First-principles data

Calculations on Zr5MnSb2 [I4/mcm] with DFT-r2SCAN yield a shear modulus of elasticity of 60 GPa and a Young's modulus of 153 GPa. Calculations on tetragonal ThNI [P4/nmm, No. 129] with the RPA on parting layers (on PBEsol's orbitals, with r2SCAN+D4's spacing and relaxation) yield a RPA interlayer binding energy of 11.8 meV/Å^2. With DFT-PBEsol, we obtain for orthorhombic HfIr$_{2}$ [Cmmm, No. 65] a cell volume per atom of 16 Å³/atom. Calculations on a (012) slab of orthorhombic Pd$_{4}$GeSb [Pnma, No. 62] with RPBE yield a surface energy σ of 0.7 J m⁻².